a-InGaZnO4 at a low density of 5.24 g/cm³, O atom (bonded to 2 Ga and 1 Zn at 1.81 to 2.05 Å), quenched structure 3, no defects by r²SCAN (remark: such values missed their lab check; a learned potential made the glass) → ¹⁷O quadrupole coupling constant (C_Q) 5.48 MHz, EFG asymmetry parameter η 0.46